rev-vdW-DF2 on r2SCAN+rVV10 geometries gives Ru adatom on freestanding h-BN (monolayer) with a four-atom pore, made by removing one N and its three neighbours, with all 6 rim atoms replaced by O (remark: the same calculation in r2SCAN+rVV10 missed its lab check) an E_bind at the most favourable binding site, free-atom reference, positive when bound of 0.95 eV and an energy at the global minimum site vs. adatom on the pristine sheet of 0.20 eV.

r2SCAN+rVV10 predicts that one W atom on a free-standing trigonal-prismatic (1H) MoSe2 monolayer lacking one Se atom in the upper face and the Se atom directly beneath it (remark: this method missed its lab check) has an E_bind at the most favourable binding site, free-atom reference, positive when bound of 5.49 eV, a ΔETS for atom permeation, referenced to the gas-phase atom of -3.14 eV, a formation energy at the most stable site, referenced to bulk W of 2.87 eV, a relative energy of the pass-through transition state (zero: W atom in its bulk) of 5.22 eV, an energy at the global minimum site vs. adatom on the pristine sheet of -3.91 eV and a transition-state energy of through-layer migration, adatom on the pristine layer as reference of -1.55 eV.

rev-vdW-DF2 on r2SCAN+rVV10 geometries gives one Mg atom on free-standing monolayer 1T-HfSe2 with one Se vacancy in the upper face (remark: the same calculation in r2SCAN+rVV10 missed its lab check) an E_bind at the most favourable binding site, free-atom reference, positive when bound of 1.38 eV and an energy at the global minimum site vs. adatom on the pristine sheet of -0.29 eV.

r2SCAN+rVV10 predicts that one Ti atom on free-standing monolayer graphene with a V2 defect singly H-terminated at all 4 rim sites (remark: this method missed its lab check) has an E_bind at the most favourable binding site, free-atom reference, positive when bound of 2.44 eV, a ΔETS for atom permeation, referenced to the gas-phase atom of -1.99 eV, a formation energy at the most stable site, referenced to bulk Ti of 2.43 eV, a relative energy of the pass-through transition state (zero: Ti atom in its bulk) of 2.89 eV, an energy at the global minimum site vs. adatom on the pristine sheet of -0.94 eV and a transition-state energy of through-layer migration, adatom on the pristine layer as reference of -0.49 eV.

HSE06+rVV10 on r2SCAN+rVV10 geometries predicts that one Sb atom adsorbed on free-standing monolayer h-BN with a six-atom (one-ring) hole whose 6 rim atoms are each capped by one H (remark: the same calculation in r2SCAN+rVV10 missed its lab check; a lower state that displaces an atom of the sheet isn't counted) has an E_bind at the most favourable binding site, free-atom reference, positive when bound of 0.20 eV and an energy at the global minimum site vs. adatom on the pristine sheet of -0.03 eV.

r²SCAN gives the H_i–H_i defect pair in Ru (ruthenium) (P63/mmc, #194) (3.47 Å pair in a 96-site cell, 6 Ru in the first shell of each H, 1 host atom common to both) (remark: not checked against measurements) a binding energy of the complex (positive if association is favoured) of -0.015 eV.

r2SCAN+rVV10 gives one Ir atom on free-standing monolayer 1T-PtS2 with two S vacancies, one in each face and as close as they can be (remark: this method missed its lab check; the empty opening is metastable; a lower state that displaces an atom of the sheet isn't counted) an E_bind at the most favourable binding site, free-atom reference, positive when bound of 5.59 eV, a formation energy at the most stable site, referenced to bulk Ir of 2.00 eV and an energy at the global minimum site vs. adatom on the pristine sheet of -2.03 eV.

RPBE on r2SCAN+rVV10 geometries gives Sn on free-standing graphene with an O_4 divacancy (O substituting rim carbons) (remark: the same calculation in r2SCAN+rVV10 missed its lab check) an E_bind at the most favourable binding site, free-atom reference, positive when bound of 0.51 eV, a ΔETS for atom permeation, referenced to the gas-phase atom of 1.49 eV, an energy at the global minimum site vs. adatom on the pristine sheet of -0.54 eV and a transition-state energy of through-layer migration, adatom on the pristine layer as reference of 1.46 eV.

RPBE on rescaled r2SCAN geometries predicts that the Al-Cl pair (Al on Cu's site and Cl on Cu's site) in Cu (Fm-3m) (108-site supercell, 2.94 Å apart, on lattice sites 2.53 Å apart, sharing no host neighbours) (remark: the same calculation in r2SCAN missed its lab check on indium's pairs in Cu and Ag) has a binding energy of the complex (positive if association is favoured) of -0.078 eV.

r2SCAN+rVV10 predicts that one Co atom on free-standing monolayer 1H-WSe2 with a vacancy of one W and all its six Se neighbours (remark: this method missed its lab check; the empty opening is metastable) has an E_bind at the most favourable binding site, free-atom reference, positive when bound of 5.18 eV, a formation energy at the most stable site, referenced to bulk Co of -0.29 eV and an energy at the global minimum site vs. adatom on the pristine sheet of -3.47 eV.

r²SCAN predicts that the F_Al–O_i pair (with F off-center) in Al (aluminum) (Fm-3m, #225) (periodic simulation cell of 108 sites) (remark: not checked against measurements; may include binding to the vacancy beside F; the interaction reaches far, so further shells and periodic images may matter) has an E_bind for the most energetically favourable geometry found (positive if bound) of 0.353 eV.

r2SCAN+rVV10 predicts that a single Mn atom on free-standing graphene with a V_C monovacancy, 4% biaxial tensile strain (remark: this method missed its lab check) has an E_bind at the most favourable binding site, free-atom reference, positive when bound of 6.65 eV, a ΔETS for atom permeation, referenced to the gas-phase atom of -5.26 eV, a formation energy at the most stable site, referenced to bulk Mn of -3.20 eV, a relative energy of the pass-through transition state (zero: Mn atom in its bulk) of -1.81 eV, an energy at the global minimum site vs. adatom on the pristine sheet of -5.91 eV and a transition-state energy of through-layer migration, adatom on the pristine layer as reference of -4.52 eV.

RPBE on r2SCAN+rVV10 geometries gives single Bi atom on unsupported 1H-phase MoS2 monolayer with one substitutional O at an upper-face S site (remark: the same calculation in r2SCAN+rVV10 missed its lab check) an E_bind at the most favourable binding site, free-atom reference, positive when bound of -0.07 eV, a ΔETS for atom permeation, referenced to the gas-phase atom of 7.73 eV, an energy at the global minimum site vs. adatom on the pristine sheet of 0.02 eV and a transition-state energy of through-layer migration, adatom on the pristine layer as reference of 7.67 eV.

rev-vdW-DF2 on r2SCAN+rVV10 geometries predicts that one Sr atom on a free-standing trigonal-prismatic (1H) WS2 monolayer lacking one S atom in the upper face and the S atom directly beneath it (remark: the same calculation in r2SCAN+rVV10 missed its lab check) has an E_bind at the most favourable binding site, free-atom reference, positive when bound of 3.04 eV, a ΔETS for atom permeation, referenced to the gas-phase atom of 5.30 eV, an energy at the global minimum site vs. adatom on the pristine sheet of -2.18 eV and a transition-state energy of through-layer migration, adatom on the pristine layer as reference of 6.15 eV.

RPBE on r2SCAN+rVV10 geometries gives one Li atom on free-standing monolayer 1T-SnS2 with two S vacancies, one in each face and as close as they can be (remark: the same calculation in r2SCAN+rVV10 missed its lab check) an E_bind at the most favourable binding site, free-atom reference, positive when bound of 2.50 eV, a ΔETS for atom permeation, referenced to the gas-phase atom of -1.30 eV, an energy at the global minimum site vs. adatom on the pristine sheet of 0.00 eV and a transition-state energy of through-layer migration, adatom on the pristine layer as reference of 1.20 eV.

rev-vdW-DF2 on r2SCAN+rVV10 geometries gives one Cs atom on free-standing monolayer graphene with a V2 defect singly H-terminated at all 4 rim sites (remark: the same calculation in r2SCAN+rVV10 missed its lab check) an E_bind at the most favourable binding site, free-atom reference, positive when bound of 1.67 eV, a ΔETS for atom permeation, referenced to the gas-phase atom of 5.96 eV, an energy at the global minimum site vs. adatom on the pristine sheet of -0.14 eV and a transition-state energy of through-layer migration, adatom on the pristine layer as reference of 7.49 eV.

rev-vdW-DF2 on r2SCAN+rVV10 geometries gives one V atom on an ideal, vacancy-free hexagonal bilayer SiO2 film (free-standing) (remark: the same calculation in r2SCAN+rVV10 missed its lab check) an E_bind at the most favourable binding site, free-atom reference, positive when bound of 0.38 eV and a ΔETS for atom permeation, referenced to the gas-phase atom of 0.05 eV.

rev-vdW-DF2 on r2SCAN+rVV10 geometries gives Ir adatom on free-standing 1L 1H-MoS2 with a MoS6 nanopore (one Mo and all six S bonded to it absent) (remark: the same calculation in r2SCAN+rVV10 missed its lab check; the empty opening is metastable) an E_bind at the most favourable binding site, free-atom reference, positive when bound of 8.71 eV and an energy at the global minimum site vs. adatom on the pristine sheet of -5.26 eV.

rev-vdW-DF2 on r2SCAN+rVV10 geometries gives Sb/1T-HfSe2 monolayer with one upper-face Se monovacancy (one Sb atom, no substrate) (remark: the same calculation in r2SCAN+rVV10 missed its lab check; may not be converged) an E_bind at the most favourable binding site, free-atom reference, positive when bound of 3.23 eV, a ΔETS for atom permeation, referenced to the gas-phase atom of 0.29 eV, an energy at the global minimum site vs. adatom on the pristine sheet of -2.45 eV and a transition-state energy of through-layer migration, adatom on the pristine layer as reference of 1.08 eV.

RPBE on r2SCAN+rVV10 geometries predicts that single Ca atom on free-standing graphene with a six-atom vacancy (one ring removed) whose 6 edge atoms are substituted by N (remark: the same calculation in r2SCAN+rVV10 missed its lab check) has an E_bind at the most favourable binding site, free-atom reference, positive when bound of 6.49 eV and an energy at the global minimum site vs. adatom on the pristine sheet of -6.14 eV.

r2SCAN+rVV10 predicts that single Al atom on free-standing graphene with a C monovacancy (remark: this method missed its lab check) has an E_bind at the most favourable binding site, free-atom reference, positive when bound of 5.59 eV, a ΔETS for atom permeation, referenced to the gas-phase atom of -4.21 eV, a formation energy at the most stable site, referenced to bulk Al of -1.86 eV, a relative energy of the pass-through transition state (zero: Al atom in its bulk) of -0.47 eV, an energy at the global minimum site vs. adatom on the pristine sheet of -4.52 eV and a transition-state energy of through-layer migration, adatom on the pristine layer as reference of -3.13 eV.

rev-vdW-DF2 on r2SCAN+rVV10 geometries predicts that one Ru atom on a free-standing trigonal-prismatic (1H) WS2 monolayer lacking one S atom in the upper face and the S atom directly beneath it (remark: the same calculation in r2SCAN+rVV10 missed its lab check) has an E_bind at the most favourable binding site, free-atom reference, positive when bound of 4.79 eV and an energy at the global minimum site vs. adatom on the pristine sheet of -1.91 eV.

PBEsol on rescaled r2SCAN geometries predicts that the substitutional Al-Al pair on Mo sites in Mo (molybdenum) (Im-3m, #229) (108-site cell, d_pair = 4.46 Å, site-to-site distance 4.46 Å, 2 host neighbors in common) (remark: the same calculation in r2SCAN missed its lab check on indium's pairs in Cu and Ag; may not be converged with the k-mesh) has a binding energy of the complex (positive if association is favoured) of -0.038 eV.

r2SCAN+rVV10 gives isolated Nb atom on defective free-standing ML 1H-WSe2 (one V_Se, upper Se sublayer) (remark: this method missed its lab check) an E_bind at the most favourable binding site, free-atom reference, positive when bound of 5.35 eV, a formation energy at the most stable site, referenced to bulk Nb of 1.41 eV and an energy at the global minimum site vs. adatom on the pristine sheet of -3.65 eV.